First-principles data

1. amorphous In2O3, Eu on In's site, mean over sites: DFT (r2SCAN) (remark: the same calculation in HSE06 failed its lab check; a learned potential made the glass) (0/+1) charge transition level above the VBM 0.05 eV
2. amorphous Ti53Ta36Al11 oxide: r²SCAN+rVV10 (remark: a learned potential made the glass) mean Born effective charge of aluminum 3.38 e, mean Born effective charge of oxygen -2.46 e, mean Born effective charge of tantalum 6.16 e, mean Born effective charge of titanium 4.98 e
3. amorphous H42C23N18Si17 at 2.080 g/cm³: r²SCAN+rVV10 (remark: a learned potential made the glass) harmonic phonon specific heat at 100 K 0.264 J/(g K), harmonic phonon specific heat at 150 K 0.459 J/(g K), harmonic phonon specific heat at 200 K 0.641 J/(g K), harmonic phonon specific heat at 250 K 0.809 J/(g K), harmonic phonon specific heat at 300 K 0.962 J/(g K), harmonic phonon specific heat at 400 K 1.22 J/(g K)
4. amorphous Ta₀.₂₈₅₇O₀.₇₁₄₃, N in an interstitial position, mean of the individual site values: hybrid DFT (HSE06) (remark: this method missed its lab check; a learned potential made the glass) vertical CTL (-1 → 0) vs. VBM 1.16 eV, vertical transition level (-1 → 0), depth below the conduction band minimum 3.73 eV, vertical CTL (-2 → -1) vs. VBM 0.67 eV, vertical transition level (-2 → -1), depth below the conduction band minimum 4.22 eV, vertical CTL (-2 → -3) vs. VBM 4.05 eV, vertical transition level (-2 → -3), depth below the conduction band minimum 0.83 eV